Relaxed structures from a DFT study of Mg on Ga's site next to interstitial H in GaAs (F-43m)

They can include metastable forms and reference structures, such as a clean host or a free molecule. Learned potentials proposed many of the starting structures, and made any amorphous part.

A periodic cell (As108Ga107HMg, charge -1, net moment 1 μB), relaxed in HSE06:
217
Lattice="0 0 -17.0037 17.0042 0 0 0 -17.0043 0" pbc="T T T"
Ga 5.669 -17 -17
Ga 5.681 -11.354 -17.001
Ga 5.697 -5.605 -16.964
Ga 2.866 -2.802 -16.987
Ga 8.52 -2.813 -16.999
Ga 16.92 -5.653 -16.942
As 1.447 -9.828 -15.679
As 1.416 -15.583 -15.59
As 7.084 -15.577 -15.585
As 12.765 -15.576 -15.586
As 9.916 -12.752 -15.587
As 4.244 -12.747 -15.586
As 15.596 -12.738 -15.594
As 7.086 -9.914 -15.593
As 12.744 -9.919 -15.588
As 9.915 -7.083 -15.587
As 1.417 -4.243 -15.593
As 7.139 -4.218 -15.553
As 12.744 -4.242 -15.584
As 4.253 -1.385 -15.554
As 9.933 -1.395 -15.581
As 15.587 -1.416 -15.588
As 15.524 -7.08 -15.536
As 4.302 -7.029 -15.511
Ga 2.833 -16.986 -14.154
Ga 8.501 -16.994 -14.169
Ga 14.177 -17.001 -14.172
Ga 0.004 -14.159 -14.178
Ga 5.661 -14.162 -14.171
Ga 11.34 -14.165 -14.174
Ga 2.81 -11.277 -14.229
Ga 8.497 -11.331 -14.175
Ga 14.174 -11.328 -14.178
Ga 0.017 -8.498 -14.207
Ga 5.681 -8.505 -14.152
Ga 11.328 -8.5 -14.172
Ga 2.819 -5.65 -14.152
Ga 8.523 -5.657 -14.152
Ga 0.003 -2.836 -14.172
Ga 5.679 -2.822 -14.165
Ga 11.337 -2.824 -14.166
Ga 14.131 -5.657 -14.136
As 9.923 -15.581 -12.754
As 15.593 -15.58 -12.756
As 7.084 -12.75 -12.757
As 1.42 -12.727 -12.779
As 12.758 -12.749 -12.758
As 4.244 -9.92 -12.76
As 9.916 -9.92 -12.755
As 15.596 -9.913 -12.769
As 1.404 -7.082 -12.751
As 1.414 -1.413 -12.751
As 12.758 -1.409 -12.75
As 4.252 -15.576 -12.745
As 7.098 -7.079 -12.745
As 12.73 -7.087 -12.735
As 4.253 -4.237 -12.746
As 9.933 -4.241 -12.736
As 15.581 -4.245 -12.748
As 7.09 -1.405 -12.744
Ga 2.831 -14.154 -11.353
Ga 0.001 -17.001 -11.336
Ga 5.668 -16.999 -11.331
Ga 11.337 -17.001 -11.336
Ga 8.502 -14.167 -11.34
Ga 14.174 -14.167 -11.34
Ga 0.004 -11.328 -11.347
Ga 5.661 -11.336 -11.344
Ga 11.34 -11.333 -11.342
Ga 2.833 -8.497 -11.342
Ga 8.506 -8.5 -11.334
Ga 14.18 -8.494 -11.344
Ga 5.668 -5.665 -11.335
Ga 11.336 -5.66 -11.318
Ga 17 -5.663 -11.331
Ga 2.835 -2.827 -11.33
Ga 8.501 -2.829 -11.33
Ga 14.173 -2.827 -11.33
As 1.419 -15.577 -9.93
As 7.09 -15.587 -9.92
As 12.757 -15.585 -9.922
As 4.252 -12.761 -9.931
As 9.923 -12.753 -9.926
As 15.592 -12.75 -9.927
As 1.416 -9.917 -9.923
As 7.084 -9.921 -9.929
As 12.765 -9.92 -9.931
As 4.249 -7.083 -9.92
As 9.924 -7.086 -9.919
As 15.585 -7.083 -9.916
As 1.418 -4.249 -9.916
As 7.084 -4.247 -9.916
As 12.756 -4.245 -9.913
As 4.252 -1.413 -9.915
As 9.922 -1.414 -9.916
As 15.591 -1.413 -9.916
Ga 2.83 -17.001 -8.506
Ga 0.001 -14.171 -8.506
Ga 5.668 -14.176 -8.507
Ga 11.337 -14.171 -8.506
Ga 2.833 -11.353 -8.521
Ga 8.501 -11.337 -8.512
Ga 14.177 -11.335 -8.506
Ga 0.006 -8.496 -8.498
Ga 5.669 -8.507 -8.507
Ga 11.348 -8.501 -8.513
Ga 2.833 -5.67 -8.492
Ga 8.508 -5.668 -8.508
Ga 14.171 -5.664 -8.498
Ga 0.002 -2.833 -8.495
Ga 5.658 -2.84 -8.491
Ga 11.335 -2.833 -8.496
Ga 8.5 -0.004 -8.498
Ga 14.171 -0.001 -8.502
As 4.252 -15.592 -7.09
As 9.922 -15.591 -7.088
As 15.591 -15.591 -7.09
As 1.414 -12.756 -7.089
As 7.09 -12.762 -7.098
As 12.758 -12.756 -7.093
As 4.253 -9.952 -7.117
As 9.933 -9.925 -7.107
As 15.587 -9.918 -7.087
As 1.414 -7.086 -7.077
As 7.102 -7.09 -7.106
As 12.748 -7.083 -7.089
As 4.246 -4.253 -7.072
As 15.588 -4.256 -7.086
As 9.915 -4.249 -7.082
As 1.425 -1.416 -7.087
As 7.082 -1.421 -7.082
As 12.756 -1.418 -7.084
Ga 2.835 -14.177 -5.675
Ga 8.501 -14.177 -5.674
Ga 14.173 -14.177 -5.676
Ga 0.003 -11.334 -5.666
Ga 5.679 -11.342 -5.68
Ga 11.337 -11.341 -5.679
Ga 2.866 -8.52 -5.701
Ga 8.52 -8.507 -5.69
Ga 14.165 -8.499 -5.673
Ga 5.669 -5.702 -5.679
Ga 11.333 -5.667 -5.665
Ga 8.487 -2.847 -5.656
Ga 14.179 -2.835 -5.667
Ga 0.002 -0.008 -5.67
Ga 5.658 -0.011 -5.662
Ga 11.335 -0.007 -5.669
Ga 0.024 -5.633 -5.646
Ga 2.796 -2.862 -5.641
As 1.418 -15.591 -4.253
As 7.084 -15.591 -4.256
As 12.756 -15.594 -4.257
As 4.253 -12.76 -4.265
As 9.933 -12.77 -4.261
As 15.581 -12.759 -4.258
As 7.139 -9.953 -4.285
As 1.417 -9.913 -4.26
As 12.744 -9.922 -4.261
As 4.297 -7.16 -4.322
As 9.913 -7.084 -4.253
As 15.576 -7.081 -4.268
As 12.754 -4.25 -4.252
As 9.915 -1.42 -4.253
As 1.446 -4.292 -4.21
As 7.064 -4.259 -4.244
As 4.246 -1.43 -4.249
As 15.587 -1.416 -4.247
Ga 2.819 -11.354 -2.852
Ga 5.697 -8.542 -2.898
Ga 0.024 -2.857 -2.87
Ga 8.508 -16.998 -2.834
Ga 5.668 -14.172 -2.837
Ga 11.336 -14.188 -2.842
Ga 17 -14.176 -2.839
Ga 8.523 -11.355 -2.846
Ga 14.131 -11.371 -2.846
Ga 16.92 -8.564 -2.85
Ga 11.33 -8.504 -2.839
Ga 8.483 -5.676 -2.826
Ga 14.171 -5.671 -2.832
Ga 5.669 -2.823 -2.801
Ga 11.333 -2.837 -2.836
Ga 2.833 -0.011 -2.833
Ga 14.171 -0.004 -2.839
Mg 2.886 -5.843 -2.66
As 4.302 -9.995 -1.473
H 4.121 -7.049 -1.453
As 4.249 -15.587 -1.419
As 9.924 -15.588 -1.417
As 15.585 -15.59 -1.42
As 1.404 -12.755 -1.421
As 7.098 -12.762 -1.424
As 12.731 -12.771 -1.416
As 15.524 -9.97 -1.423
As 9.915 -9.92 -1.42
As 7.056 -7.086 -1.417
As 12.743 -7.083 -1.42
As 9.913 -4.25 -1.419
As 15.576 -4.235 -1.422
As 1.414 -1.425 -1.417
As 7.102 -1.397 -1.413
As 12.748 -1.413 -1.42
As 1.142 -7.2 -1.303
As 4.297 -4.181 -1.342
Ga 3.259 -8.042 -0.461
Ga 11.348 -16.994 -0.001
Ga 2.833 -14.165 -0.006
Ga 8.506 -14.173 -0.003
Ga 14.18 -14.162 -0.008
Ga 0.016 -11.3 -0.005
Ga 11.328 -11.334 -0.002
Ga 8.491 -8.485 -0.017
Ga 14.16 -8.5 -0.003
Ga 11.33 -5.664 0.001
Ga 14.165 -2.829 -0.004
Ga 0.006 -0.005 -0.007

A periodic cell (As108Ga107HMg, charge -2), relaxed in HSE06:
217
Lattice="0 0 -17.0037 17.0042 0 0 0 -17.0043 0" pbc="T T T"
Ga 0.007 -16.995 -16.991
Ga 14.17 -14.182 -17.002
Ga 16.994 -11.347 -16.994
Ga 5.678 -5.659 -16.994
Ga 11.326 -5.677 -16.991
Ga 8.512 -2.836 -17.002
As 1.42 -15.576 -15.576
As 7.086 -15.585 -15.586
As 12.755 -15.599 -15.584
As 9.915 -12.756 -15.586
As 15.583 -12.765 -15.577
As 4.247 -12.742 -15.587
As 1.414 -9.907 -15.605
As 7.072 -9.917 -15.587
As 12.75 -9.922 -15.584
As 4.237 -7.084 -15.605
As 9.906 -7.09 -15.576
As 15.589 -7.078 -15.607
As 1.408 -4.255 -15.607
As 12.758 -4.25 -15.597
As 7.096 -4.248 -15.577
As 4.253 -1.415 -15.584
As 9.929 -1.42 -15.584
As 15.585 -1.423 -15.597
Ga -0.001 -14.171 -14.159
Ga 5.665 -14.166 -14.175
Ga 11.338 -14.176 -14.174
Ga 2.824 -11.319 -14.179
Ga 8.496 -11.334 -14.175
Ga 14.169 -11.337 -14.167
Ga 5.649 -8.494 -14.179
Ga 11.337 -8.503 -14.167
Ga 17 -8.495 -14.182
Ga 2.826 -5.666 -14.182
Ga 8.501 -5.669 -14.159
Ga 14.173 -5.669 -14.179
Ga 0 -2.838 -14.179
Ga 5.667 -2.835 -14.167
Ga 11.349 -2.844 -14.173
Ga 2.833 -0.002 -14.167
Ga 8.506 -0.003 -14.174
Ga 14.178 -0.015 -14.173
As 4.252 -15.584 -12.756
As 9.921 -15.591 -12.754
As 15.589 -15.597 -12.755
As 7.082 -12.752 -12.756
As 12.751 -12.758 -12.755
As 1.415 -12.742 -12.758
As 4.241 -9.91 -12.755
As 9.914 -9.922 -12.756
As 15.586 -9.914 -12.755
As 1.411 -7.081 -12.754
As 7.072 -7.085 -12.758
As 12.758 -7.087 -12.753
As 4.244 -4.252 -12.755
As 9.927 -4.254 -12.755
As 15.59 -4.256 -12.753
As 1.417 -1.424 -12.753
As 7.089 -1.417 -12.755
As 12.762 -1.427 -12.751
Ga 2.832 -14.162 -11.345
Ga 8.502 -14.172 -11.34
Ga 14.172 -14.181 -11.344
Ga 0.001 -11.329 -11.335
Ga 5.661 -11.33 -11.344
Ga 11.335 -11.338 -11.339
Ga 2.826 -8.496 -11.326
Ga 8.492 -8.502 -11.345
Ga 14.18 -8.494 -11.323
Ga -0.001 -5.669 -11.318
Ga 5.66 -5.67 -11.335
Ga 11.343 -5.668 -11.334
Ga 2.824 -2.845 -11.323
Ga 8.512 -2.837 -11.344
Ga 14.178 -2.843 -11.323
Ga -0.001 -0.008 -11.334
Ga 5.668 -0.001 -11.339
Ga 11.343 -0.008 -11.341
As 1.419 -15.58 -9.933
As 7.086 -15.587 -9.923
As 12.756 -15.594 -9.925
As 9.918 -12.756 -9.923
As 15.586 -12.764 -9.935
As 4.248 -12.748 -9.927
As 1.404 -9.914 -9.913
As 7.078 -9.918 -9.927
As 12.75 -9.923 -9.925
As 4.244 -7.074 -9.913
As 9.91 -7.089 -9.933
As 15.589 -7.085 -9.897
As 1.415 -4.254 -9.897
As 7.095 -4.251 -9.935
As 12.758 -4.266 -9.911
As 4.254 -1.416 -9.925
As 9.924 -1.421 -9.925
As 15.6 -1.424 -9.911
Ga 2.831 -16.998 -8.512
Ga 0 -14.173 -8.507
Ga 5.666 -14.165 -8.511
Ga 11.339 -14.179 -8.509
Ga 14.173 -11.35 -8.516
Ga 2.832 -11.33 -8.505
Ga 8.495 -11.335 -8.51
Ga 0.027 -8.478 -8.458
Ga 5.66 -8.501 -8.505
Ga 11.328 -8.501 -8.512
Ga 2.808 -5.697 -8.458
Ga 8.503 -5.67 -8.507
Ga 14.194 -5.646 -8.457
Ga 16.981 -2.859 -8.457
Ga 5.681 -2.838 -8.516
Ga 11.344 -2.838 -8.503
Ga 8.509 -0.004 -8.509
Ga 14.173 -0.009 -8.503
As 4.258 -15.581 -7.094
As 9.917 -15.587 -7.091
As 15.592 -15.593 -7.088
As 1.414 -12.753 -7.09
As 7.086 -12.756 -7.092
As 12.747 -12.764 -7.093
As 4.258 -9.928 -7.084
As 9.911 -9.928 -7.094
As 15.568 -9.939 -7.105
As 7.084 -7.084 -7.09
As 12.743 -7.111 -7.096
As 9.923 -4.258 -7.088
As 4.269 -4.234 -7.105
As 1.441 -1.408 -7.096
As 7.094 -1.413 -7.093
As 12.743 -1.409 -7.083
As 1.382 -7.052 -7.032
As 15.612 -4.278 -7.038
Ga 5.722 -16.953 -5.675
Ga 11.333 -17.002 -5.671
Ga 2.834 -14.17 -5.674
Ga 8.502 -14.172 -5.675
Ga 14.17 -14.177 -5.672
Ga 11.283 -11.392 -5.675
Ga 5.67 -11.34 -5.673
Ga 16.996 -11.329 -5.674
Ga 14.054 -8.639 -5.671
Ga 2.818 -8.487 -5.71
Ga 8.5 -8.504 -5.674
Ga 5.66 -5.662 -5.674
Ga 11.351 -5.679 -5.672
Ga 8.507 -2.836 -5.672
Ga 14.182 -2.848 -5.706
Ga 2.969 -2.72 -5.671
Ga 0.009 -0.016 -5.672
Mg 16.99 -5.656 -5.285
As 1.419 -15.586 -4.254
As 12.757 -15.594 -4.25
As 4.247 -12.75 -4.253
As 15.583 -12.756 -4.254
As 1.404 -9.908 -4.262
As 7.08 -9.917 -4.253
As 15.405 -7.276 -4.265
As 4.238 -7.074 -4.262
As 9.917 -7.089 -4.254
As 12.769 -4.265 -4.258
As 7.086 -4.249 -4.254
As 1.607 -4.07 -4.265
As 9.925 -1.422 -4.25
As 15.599 -1.435 -4.258
As 7.112 -15.561 -4.243
As 9.891 -12.781 -4.243
As 12.658 -10.012 -4.242
As 4.342 -1.323 -4.242
H 16.911 -5.577 -3.257
Ga 16.933 -8.502 -2.859
Ga 14.185 -5.744 -2.86
Ga 2.832 -5.598 -2.859
Ga 0.074 -2.851 -2.86
Ga 2.844 -16.993 -2.829
Ga -0.001 -14.172 -2.836
Ga 5.667 -14.162 -2.834
Ga 11.337 -14.182 -2.834
Ga 2.819 -11.322 -2.849
Ga 8.492 -11.337 -2.834
Ga 14.157 -11.349 -2.831
Ga 5.652 -8.489 -2.849
Ga 11.323 -8.514 -2.829
Ga 8.502 -5.668 -2.836
Ga 5.679 -2.822 -2.831
Ga 11.357 -2.849 -2.844
Ga 8.512 -0.002 -2.834
Ga 14.183 -0.022 -2.844
As 1.391 -7.061 -1.497
As 15.609 -4.274 -1.497
As 4.256 -15.575 -1.41
As 9.923 -15.593 -1.412
As 15.587 -15.593 -1.418
As 12.746 -12.767 -1.409
As 1.414 -12.75 -1.419
As 7.079 -12.749 -1.413
As 4.24 -9.91 -1.427
As 9.905 -9.926 -1.41
As 15.578 -9.948 -1.403
As 7.08 -7.084 -1.419
As 12.724 -7.09 -1.403
As 9.923 -4.253 -1.418
As 4.278 -4.244 -1.403
As 1.42 -1.389 -1.403
As 7.098 -1.412 -1.409
As 12.763 -1.429 -1.416
Ga 2.793 -8.463 -0.054
Ga 17.001 -5.667 -0.055
Ga 2.832 -14.162 0.001
Ga 8.501 -14.171 -0.004
Ga 5.655 -11.325 -0.009
Ga 11.334 -11.339 0.001
Ga 8.492 -8.502 0.001
Ga 14.163 -8.507 -0.009
Ga 14.213 -2.878 -0.039
Ga 2.837 -2.828 -0.009
Ga 5.669 0.001 0.001
Ga 11.347 -0.013 -0.007
